Calculated properties

gaseous Nb(SH)3, name: tris(sulfanyl)niobium by r2SCAN-D4//ωB97X-D3(BJ) (remark: not checked against measurements; the neutral has a lower form) => vertical IE 7.70 eV, adiabatic IP 7.27 eV, EA_vert 1.22 eV, EA (adiabatic, to the rearranged anion) 3.10 eV
monoclinic HfO2 in P21/c, interstitial Mo, net spin 1 μB at charge +3 and 2 μB at charge +2, in a metastable form at charge +2 by DD-r2SCAN (remark: a lower electronic state was found; such values missed their lab check) => Franck–Condon shift dFC in charge state +3, from the geometry of charge state +2 1.44 eV, Huang–Rhys factor for lattice relaxation after the charge-state change +2 → +3, evaluated in charge state +3 44, accepting-mode phonon energy ħΩ for charge state +3, along the +3/+2 configuration coordinate 29 meV, Franck–Condon shift dFC in charge state +2, from the geometry of charge state +3 1.45 eV, Huang–Rhys factor for lattice relaxation after the charge-state change +3 → +2, evaluated in charge state +2 61, accepting-mode phonon energy ħΩ for charge state +2, along the +3/+2 configuration coordinate 20 meV
corundum (Al2O3), vacancy–F defect pair (VO–FO), charge 0, spin 1/2, about C1 symmetry, nucleus: Al with 3 O at 1.87 to 2.05 Å, with the most spin by r2SCAN on HSE06 geometries => e²qQ/h of ²⁷Al -12.3 MHz, Voronoi atomic spin population ρ 0.254 electrons
aqueous conversion of [Y(NH3)(OH)(H2O)6]²⁺ (dodecahedral, singlet) to [Y(NH3)(OH)(H2O)4]²⁺ (octahedral, singlet), balanced by liquid water by ωB97M-V/SMD//B3LYP-D4 with no outer waters (remark: not checked against measurements) => standard Gibbs energy change (ΔG°, 25 °C) 5.9 kJ/mol
hydroxylated anatase TiO2(001), with 4.7 terminal OH per nm², O atom (in C9H21O6Ti; bonded to H and O; donating an H bond to O) of the adsorbed product of the step O-Ti(OiPr)3* + O3 → O-Ti(OiPr)2(OCMe2-OOOH)* (earlier: Ti(OiPr)4 binds at O-H and loses OiPr as iPrOH), coverage 0.78 per nm² by r2SCAN ΔSCF on r2SCAN+rVV10 geometries (remark: its lab check passed, but had no case like this; the real surface's full reconstruction is left out; the product may have lower forms) => initial-state term of ΔEB(O 1s) relative to the substrate line 1.48 eV
a-InGaZnO4 (cooling rate 270 K/ps), O atom (bonded to 2 In and 1 Ga; to 2 In, 1 Ga and 1 Zn without the defect; 3.18 Å from the defect) at an O vacancy (charge +2; the missing O was bonded to 3 In and 1 Ga; nearest metals In at 2.0 Å, In at 2.2 Å, Ga at 2.8 Å, In at 2.8 Å and In at 3.5 Å) by r²SCAN (remark: such values missed their lab check; a learned potential made the glass; the structure isn't a minimum in HSE06; includes a lasting rearrangement of the glass) => oxygen-17 quadrupolar coupling C_Q 5.51 MHz, EFG tensor asymmetry 0.23
the reactant complex of the gas-phase oxidative addition W(CO)5 + HCl → WHCl(CO)5, singlet by PW6B95-D3(BJ)//ωB97X-D3(BJ) (remark: not checked against measurements) => enthalpy change from the free reactants at 298 K -59.9 kJ/mol
cubic C in Fd-3m, substitutional Cu atom (CuC), charge -1, spin 1, about C2v symmetry, nucleus: C with 4 C at 1.54 to 1.56 Å, 2.86 Å from the atom with the most spin, mean of 2 alike by PBEsol on HSE06 geometries => A_iso(¹³C) 5.08 MHz, anisotropic ¹³C HFC A_aniso (A∥ = A_iso + 2A_aniso) 0.58 MHz, Voronoi atomic spin population ρ 0.009 electrons
non-crystalline In–Ga–Zn oxide with [In]:[Ga]:[Zn] = 5:1:3, O atom (bonded to 1 In and 2 Ga; 3.15 Å from the defect) at an O vacancy (charge +2; the missing O was bonded to 1 In, 1 Ga and 2 Zn; nearest metals Zn at 2.0 Å, Zn at 2.3 Å, In at 2.6 Å, Ga at 2.9 Å and Ga at 3.2 Å) by LAK on r2SCAN geometries (remark: such values missed their lab check; a learned potential made the glass; includes a lasting rearrangement of the glass) => oxygen-17 quadrupolar coupling C_Q 4.60 MHz
the gas-phase reaction SiF3(NHMe) → SiHF3 + HN=CH2 by CCSD(T)//PBE0-D3(BJ) (remark: not checked against measurements) => single-step enthalpy barrier at 298 K 348.7 kJ/mol
clean Mo(110) surface, W atom (in Cl4W; bonded to 4 Cl, and to 3 Mo of the surface) of the adsorbed product of the step WCl5 → WCl4* + Cl*, coverage 0.89 per nm² by r2SCAN ΔSCF on r2SCAN+rVV10 geometries (remark: its lab check passed, but had no case like this; its calibration, in a metal, may not carry over; the product may have lower forms; less sure for a transition metal in a compound) => W 4f7/2 core-level binding energy relative to EF (calibrated against one experimental peak) 31.54 eV
the gas-phase dissociative electron attachment e⁻ + GaMeF2 → GaMeF⁻ + F by B2GP-PLYP-D3(BJ)//ωB97X-D3(BJ) (remark: not checked against measurements) => thermochemical onset at 0 K 3.91 eV
tetragonal Al3Ti in I4/mmm, glide by [100] on the (010) slip plane, between atomic planes 1.91 Å apart by LDA on r2SCAN geometries (remark: not checked against measurements) => unstable stacking fault energy γ_usf with relaxation only normal to the slip plane 2303 mJ/m²
unsupported (001) nanosheet comprising 3 cationic layers of orthorhombic Pca21-ZrO2, polar axis c, with 2 H2O taken up on each face and 1 × (H⁺ taken off on the positive face and H⁺ added on the negative face) per 27 Å² cell by r2SCAN+rVV10 (remark: not checked against measurements) => ⟨q_Bader⟩ of cations in cation layer 1 (numbered from the surface that P points to) 2.69 e, ⟨q_Bader⟩ of cations in cation layer 2 (numbered from the surface that P points to) 2.68 e, ⟨q_Bader⟩ of cations in cation layer 3 (numbered from the surface that P points to) 2.69 e
reaction of H3O⁺(aq) with the SiO2 model cluster Si(OH)2F-OSiH3 that hydrolyzes the Si–O bond, no further explicit waters, etchant at 1 mol/L, associative path by r2SCAN-D4/SMD//B3LYP-D4 (remark: this method missed its lab check; the change with temperature is unreliable; with so few waters the separated reactants lie too high, so the etchant seems too reactive) => log10 of the reaction rate per bond in 1/s from the Eyring equation at 80 °C with 1 M etchant -0.8, log10 of the reaction rate per bond in 1/s from the Eyring equation at 160 °C with 1 M etchant 0.5
aqueous cleavage of the As-O bond of As(OH)2-OAs(OH)2 (a cluster model of the native oxide of a III-V compound of As) by HF, 3 further explicit waters, etchant at 1 mol/L, direct path with no adduct by PBE0-D3(BJ)/SMD//B3LYP-D4 (remark: this method missed its lab check) => Gibbs free energy barrier at 25 °C (largest rise from the reactants or any preceding minimum) 71.0 kJ/mol, log10 of the reaction rate per bond in 1/s from the Eyring equation at 25 °C with 1 M etchant 0.4